Computed values

DFT (r2SCAN) predicts that hexagonal SrIrGa2 in P6_3/mmc has a states at Fermi level with spin-orbit coupling of 0.53 per eV per atom. DFT (r2SCAN) gives tetragonal W3Mo4Cr in P4/mmm a states at Fermi level with spin-orbit coupling of 0.50 per eV per atom.